{"formula": "Mg1 Nb4 O12 V1", "sg": "P1, no. 1", "xc": "r2SCAN+U", "electron effective mass mn* (density of states) [mₑ]": 2.2, "electron effective density of states (Nc) at 300 K [per cm³]": 8.1e+19, "splitting between the lowest CB and the next like-spin CB [eV]": 0.48, "effective mass (holes) [mₑ]": 22, "density-of-states mass md* for holes [mₑ]": 11, "effective density of states in the valence band at 300 K [per cm³]": 9.2e+20}
{"formula": "Fe6IrGa", "sg": "R-3m", "xc": "DFT-r2SCAN", "volume [Å3/atom]": 12.5}
{"formula": "Ac5 Na1 S8", "sg": "I-4, no. 82", "xc": "r2SCAN+rVV10", "shortest Ac–S distance [Å]": 3.00, "shortest Na–S distance [Å]": 3.02}
{"formula": "Sr4AgGa3", "sg": "Pmm2", "xc": "DFT-r2SCAN", "resistivity × MFP, worst axis [×10⁻¹⁶ Ω m²]": 81.4}
{"formula": "Au4 Mg1 Ti1", "sg": "P4/mmm, no. 123", "xc": "DFT-r2SCAN", "magnitude of CQ(Ti) [MHz]": 13.5, "frequency of the uppermost Ti NQR line [MHz]": 2.88}
{"formula": "C3 Cl7 Mo1 O1 S2", "sg": "Pc, no. 7", "xc": "r2SCAN+U+rVV10", "magnitude of CQ(O) [MHz]": 0.925, "frequency of the uppermost O NQR line [MHz]": 0.268}
{"formula": "Cs1 Lu1 S5 U1", "sg": "Cmcm, no. 63", "xc": "r2SCAN+rVV10", "energy above the ground-state hull [meV atom⁻¹]": 0.0, "E_coh [eV per atom]": 5.14, "theoretical density [g/cm^3]": 5.49, "spin-orbit-corrected formation energy per atom [eV per atom]": -1.795}
{"formula": "Ga4 La3 Mg2", "sg": "C2/m, no. 12", "xc": "DFT-r2SCAN", "gallium 4p occupation number per atom": 2.5, "EF-referenced center of mass of the occupied Ga 4p partial DOS [eV]": -1.61}
{"formula": "O9 Rb1 U3", "sg": "Cmmm, no. 65", "xc": "DFT-HSE06", "magnitude of the largest U magnetic moment within atomic spheres [μB]": 0.88}
{"formula": "Be1 O6 P2", "sg": "C2221, no. 20", "xc": "DFT-HSE06", "theoretical electronic band gap [eV]": 7.93}
{"formula": "Mg5Pd4Al4", "sg": "I4/m", "xc": "DFT-r2SCAN", "resistivity × MFP, worst axis [×10⁻¹⁶ Ω m²]": 28.4}
{"formula": "Cu4 Ni1 S7 Si2", "sg": "P1, no. 1", "xc": "r2SCAN shifted to the HSE06 gap", "refractive index at 589 nm in a direction 40° from the b axis": 3.13, "RI at 589 nm (vibration direction 19° from a)": 3.48, "refractive index n for 589 nm light polarised at 33° to the c axis": 3.82}